DFT results

According to scalar-relativistic ωB97M-V, the He + N system (two neutral atoms in free space) (lowest electronic state found, relative to the separate atoms) (remark: not checked against measurements) has a pair potential V(r) at r = 0.25 Å of 264.1 eV, a pair potential V(r) at r = 0.3 Å of 176.4 eV, a pair potential V(r) at r = 0.35 Å of 120.1 eV, a pair potential V(r) at r = 0.4 Å of 83.04 eV, a pair potential V(r) at r = 0.45 Å of 58.12 eV and a pair potential V(r) at r = 0.5 Å of 41.17 eV.

According to HSE06 on r²SCAN geometries, Si (Fd-3m) doped with 0.781 at.% substitutional Al (3.9×10²⁰ cm⁻³) (periodic array of neutral dopants, at the undoped r2SCAN lattice, no spin-orbit coupling) (remark: not checked against measurements) has a distance of EF below the VB edge of 0.158 eV and a CBM position above EF of 1.228 eV.

At the CCSD(T)//ωB97X-D3(BJ) level, the gas-phase dissociation TiCp → Ti + Cp (remark: not checked against measurements; a ground state's spin is unsure) shows a D_0 of 3.60 eV.

According to DFT-r2SCAN, an O atom (bonded to 1 In, 1 Ga and 1 Zn; 2.78 Å from the defect) at interstitial H (charge -1; as H on metal; nearest metals Zn at 1.6 Å, Zn at 1.7 Å, Zn at 2.5 Å, Zn at 2.9 Å and Zn at 3.1 Å) in amorphous InGaZnO4 with a low mass density of 5.53 g cm⁻³ (remark: such values missed their lab check; a learned potential made the glass; usually not the lowest form at this charge; includes a lasting rearrangement of the glass) has a ¹⁷O QCC (C_Q) of 4.61 MHz and a quadrupolar asymmetry of 0.44.

At the transition-state theory on optB88-vdW//r²SCAN+rVV10 level, the reaction Ru(chd)(CO)3 → Ru(chd)(CO)2* + CO (Ru(chd)(CO)3 = tricarbonyl(1,3-cyclohexadiene)ruthenium) on Si(100)-(2×1):H with one H per dimer atom (1.18 nm² cell, gas at 10 Pa) (remark: r2SCAN+rVV10 missed its lab check on sticking probabilities) shows an Arrhenius activation energy of the reaction from the adsorbed state at 250 °C of 1.39 eV, a log10 of the first-order rate constant for reaction of the adsorbed species, in s⁻¹, at 250 °C of 0.3, a common logarithm of the rate coefficient for the reverse process (per second) at 250 °C of 5.9 and a decadic logarithm of the reaction probability per incident molecule at 250 °C of -12.2.

According to vdW-DF2, MoF6 adsorbed on bare NiSi(010), in the setting Pnma, whose b is the shortest axis (coverage 0.89 per nm², intact) (remark: not checked against measurements; partly dissociated, with a bond stretched by over 18%; the thin slab distorts; the surface is metastable, as it has a lower form; at best metastable, as a reacted form is lower in r2SCAN+rVV10) has an adsorbate binding energy Eb (more negative = stronger binding) of -2.72 eV.

According to r²SCAN+rVV10, the reaction Al-O + H2O → Al-OH + H-O of one molecule with one Al-O bond in amorphous Zr2Al2O7 (at one 2.08 Å bond picked as typical, with the attacked Al bonded to 5 O, and the leaving O to 2 Al and 2 Zr at angles of 91°, 94° and 109° to the bond, at the transition state) (remark: a learned potential made the glass; other bonds change too) has a partial charge of the attacked aluminum from Bader analysis of 2.48 e, a leaving O Bader charge of -1.42 e, a q_Bader(O of the molecule) of -1.38 e and a Bader effective charge of the H atom that undergoes transfer of 0.60 e.

According to HSE06 (partly with r²SCAN force constants) + T-matrix and Boltzmann transport, Hf replacing Mg (HfMg) in rock-salt MgO (charge +2, no free-carrier scattering, 1e20 defects/cm³) (remark: the same calculation in r2SCAN missed its lab check on dopants that give free carriers; the defect's scattering is probably a little low) has a lattice thermal conductivity at room temperature with defect scattering from force-constant changes only of 46.9 W m⁻¹ K⁻¹.

According to DFT-r2SCAN, an unsupported (110) film with a thickness of 0.67 nm, made of Mo (Im-3m) (3 atomic layers, with 7.1 F atoms/nm² adsorbed in an ordered layer on the top face, 300 K, current along [001]) (remark: not checked against measurements) has a ballistic conductance per unit width for a Fermi level shift of -0.2 eV of 10.6 G₀/nm, a ballistic conductance per unit width for a Fermi level shift of -0.1 eV of 9.37 G₀/nm, a ballistic conductance per unit width for a Fermi level shift of +0.1 eV of 9.16 G₀/nm and a ballistic conductance per unit width for a Fermi level shift of +0.2 eV of 10.2 G₀/nm.

At the optB88-vdW//PBE0-D3(BJ) level, the gas-phase reaction Ni(dmap)2 → Ni(dmap)(CH3) + CH3N(CH3)CH2CHO (dmap: 1-dimethylamino-2-propoxide) (remark: not checked against measurements; a ground state's spin is unsure) shows a reaction enthalpy at 298 K of 269.0 kJ mol⁻¹.

At the r²SCAN+rVV10//rev-vdW-DF2 level, the reaction SiI* → I* + Si* on Mo/Si-terminated tetragonal MoSi2(110) (remark: not checked against measurements) shows a reaction energy with each species adsorbed separately of -0.42 eV.

At the transition-state theory on r²SCAN+rVV10 level, tetrakis(dimethylamido)hafnium adsorbed on a full inhibitor layer of (dimethylamino)trimethylsilane (bound by SiMe3(NMe2) + H* → SiC3H9* + C2H7N; 2.5 per nm²) on amorphous HfO2 with 6.7 OH per nm² (1.19 nm² cell, gas at 10 Pa) (remark: not checked against measurements; one patch of a glass that a learned potential made; with estimated vibrations) shows a lg θeq for molecular adsorption at 250 °C, with no reactions considered of -7.1.

At the r²SCAN+rVV10//rev-vdW-DF2 level, Hhfac adsorbed on Cu(111) (Hhfac: hexafluoroacetylacetone (enol)) (remark: the same calculation in rev-vdW-DF2 missed its lab check) shows an adsorption energy ΔE_ads (exothermic negative) of -0.67 eV and a formation energy relative to H2O(g), CH4(g), HF(g) and H2(g) of 9.89 eV.

According to RPBE//rev-vdW-DF2, the reaction 3 MoI4(g) + 1/2 Si2Cl6(g) + 3/2 H2(g) → Mo3Si(s) + 6 I2(g) + 3 HCl(g) (remark: this method missed its lab check, putting depositions too far uphill) has a ZPE-uncorrected reaction energy (electronic energies only) of 4.59 eV, a ΔG_rxn (200 °C, each gas at 1 bar) of 2.40 eV, a ΔG_rxn (300 °C, each gas at 1 bar) of 1.97 eV and a ΔG_rxn (400 °C, each gas at 1 bar) of 1.55 eV.

According to harmonic transition-state theory on optB88-vdW//rev-vdW-DF2, the reaction acac* + CH3CH2OH* → Hacac* + CH3CH2O* on Rh(111) (Hacac: acetylacetone (enol), acac: acetylacetonate) (remark: the same calculation in rev-vdW-DF2 missed its lab check on barriers) has a base-10 logarithm of the per-site reverse rate constant in s⁻¹ at 300 °C and unit coverages of 11.7.

At the DFT-r2SCAN level, SiGe (F-43m) with Al on 0.926% of the Ge sites (2.2×10²⁰ cm⁻³) (ordered alloy, periodic array of neutral dopants, at the undoped r2SCAN lattice, site symmetry -43m) (remark: not checked against measurements) shows a ⟨dNN⟩ around Al of 2.417 Å, a shift of Al away from its nominal lattice site of 0.00 Å and a mean nearest-neighbour distance at the substitution site in the pristine host of 2.402 Å.

According to ωB97M-V/C-PCM//B3LYP-D4 with no outer waters and a literature proton hydration energy, [Ni(C3H4N2)(H2O)5]2+ = [Ni(C3H4N2)(OH)(H2O)4]+ + H+ (aqueous) (ligand, in any protonation state: imidazole) (remark: the same calculation in ωB97M-V/SMD missed its lab check) has a −log₁₀ Ka (T = 25 °C) of 10.0.

According to r²SCAN+rVV10, one H2 molecule in amorphous SiN:H network in which H makes up 20% of the atoms (Si44N62H26 cell) (at one cell's lowest site, centred 2.26 Å from the nearest atom of the undisturbed glass, closest contact H to H 2.25 Å) (remark: not checked against measurements; the glass is a bond-switching model) has an incorporation energy E_inc (free-gas reference, negative means bound) of -0.16 eV and a ZPE correction to E_sol of 0.06 eV.

According to CCSD(T)//ωB97X-D3(BJ), gaseous AlCpMe2 (name: (cyclopentadienyl)dimethylaluminium) (remark: not checked against measurements) has an ionisation energy (vertical) of 8.25 eV and an IP_ad of 8.05 eV.

According to r²SCAN+rVV10, perovskite SrTiO3 with 4 Ca for Sr in 8 formula units (one quasi-random cell, (001) film at -2% biaxial strain, space group P42mc) (remark: not checked against measurements; the perovskite cell's tilts and polarity may come from its cation order; for one orientation of the dopants) has a strain energy with respect to the stress-free structure of 45.1 meV per formula unit.

According to r²SCAN+rVV10, the (0001) face of low quartz (SiO2), initially adsorbate-free and closed by Si–O–Si linkages, with HF adsorbed to an areal density of 4.9 nm⁻² (1.44 nm² cell) (remark: a rebuilt layer, which a real surface needn't reach) has a mean net atomic charge (Bader) of added H with 1 O neighbors of 0.64 e and a mean H-O bond distance for added H coordinated to 1 O of 0.970 Å.

At the rev-vdW-DF2 level, CH3C(CH2)N adsorbed on Si-terminated TaSi2(10-12) (remark: this method missed its lab check; the surface itself rearranges) shows a formation energy referenced to gas-phase CH4, NH3 and H2 of 1.69 eV.

At the r²SCAN+rVV10 level, HF adsorbed on bare CoSi2(111), ending in a Si-Co-Si trilayer (coverage 0.91 per nm², intact) shows a shortest non-bonded adsorbate H to surface Co distance of 2.56 Å and a largest change in F–H bond distance upon adsorption of 0.015 Å.

At the DFT-r2SCAN level, wurtzite-structure AlN containing 16.7 at.% magnesium and 16.7 at.% titanium relative to total cations ((0001) film at -2% biaxial strain, one quasi-random Al32Mg8Ti8N48 cell, single domain) (remark: the same calculation in r2SCAN+rVV10 missed its lab check) shows an effective thin-film piezoelectric coefficient d33,f (substrate-clamped, along the surface normal) of 4.00 pm/V.

At the harmonic transition-state theory on optB88-vdW//rev-vdW-DF2 level, the reaction Ru(EtCp)2* → Ru(cyclo[C(CHCH3)CHCHCHCH])(EtCp)* + H* on Ru(0001) precovered with 0.6 (EtCp) per nm² (1.59 nm² cell) (remark: the same calculation in rev-vdW-DF2 missed its lab check on clean surfaces' barriers; any barrier to entering the layer is left out; may be too fast, as any rise to the separated fragments isn't counted) shows a log10 of the reactive sticking coefficient at 300 °C, neglecting site blocking by the layer of 0.0.

At the HSE06 (relaxed in HSE06) level, O_i in a-In-Ga-Zn-O (In:Ga:Zn = 1:4:1) (at a site where it rests at charge 0 as a peroxide ion, with O bonded to Ga at 1.92 Å, Ga at 1.95 Å, and O bonded to Zn at 2.07 Å, In at 2.25 Å, Fermi level at the conduction band minimum, against ½O2) (remark: a learned potential made the glass; not checked against measurements, and a related check on crystals missed; one site in one model) shows a defect formation energy, q = 0 of 0.66 eV, a defect formation energy, q = -1 of -0.59 eV and a defect formation energy, q = -2 of -2.16 eV.

According to ωB97M-V//ωB97X-D3(BJ), gaseous SiH(SH) (name: hydrido(sulfanyl)silicon) has a change in cation energy upon geometry optimization from the neutral structure of -0.36 eV and a ΔE_relax (anion, neutral geometry → anion geometry) of -0.15 eV.

According to rev-vdW-DF2 on r²SCAN+rVV10 geometries, the reaction Si-Si + HF → Si-F + H-Si of one molecule with one Si-Si bond in amorphous SiOₓ with x = 1.75 (modelled as Si40O70) (at one 2.38 Å bond picked as typical, with the attacked Si bonded to 3 O and 1 Si, and the leaving Si to 3 O and 1 Si at angles of 109°, 110° and 117° to the bond) (remark: barely checked against measurements; the glass is a bond-switching model; other bonds change too; probably about 0.2 eV too low, to judge by coupled cluster on molecules) has a ΔE‡ (relative to the separated gas molecule and glass) of 1.55 eV and an ETS − E(lowest state of the molecule beside the bond) of 1.86 eV.

According to B2GP-PLYP-D3(BJ)//ωB97X-D3(BJ), the gas-phase dissociation O2 → O + O (parent molecule: oxygen) (remark: not checked against measurements) has a D_0 of 5.04 eV.

At the HSE06 (partly with r²SCAN force constants) + T-matrix and Boltzmann transport level, N on Ge's site in zinc-blende GeSi (F-43m) (ordered model, neutral, 1 unpaired electron, N relaxed off the site) (remark: the same calculation in r2SCAN missed its lab check; leaves out scattering by the defect's spin or reorientation; from a small supercell, whose images affect the defect strongly; the real, disordered material conducts heat much less well) shows a defect concentration giving ΔκL/κL,0 = −10% at room temperature of 3.6e+18 per cm³ and a defect concentration giving ΔκL/κL,0 = −50% at room temperature of 4.6e+19 per cm³.

At the transition-state theory on r²SCAN-D4//PBE0-D3(BJ) with Lindemann falloff level, the gas-phase reaction Si(CH3)3(OCH(CH2N(CH3)2)(CH3)) → CH3CHCHN(CH3)CH3 + Si(CH3)3(OH) (remark: the same calculation in ωB97M-V missed its lab check on main-group rates) shows a log10 of the rate constant in s⁻¹ at 300 °C in 100 Pa of N2 of -7.8.

According to r²SCAN+rVV10, 1T-HfSe2 monolayer, free-standing, with one top-side Se point vacancy and one Sb atom (at the transition state for passing through) has an atom height above the monolayer mid-plane of -0.90 Å, a Sb Bader charge of -0.38 e, a d_min(Sb–Se) of 2.68 Å, a d_min(Sb–Hf) of 2.72 Å and a distortion energy of the sheet of 4.20 eV.